Simulation summary

With r2SCAN+rVV10+SOC, we obtain for W substituting for Hf (8-fold site) in Hf5Ge3 (P63/mcm) (1 in 20) (remark: doubtful: it includes the strain energy of another functional's geometry) a substitution energy of 1.06 eV.

With DFT-PBEsol, we obtain for a K_Na^× center in NaKCsP (P-3m1) (32 atoms/cell) a theoretical widest gap near the Fermi level of 0.359 eV and a theoretical gap between filled and empty levels of 0.359 eV.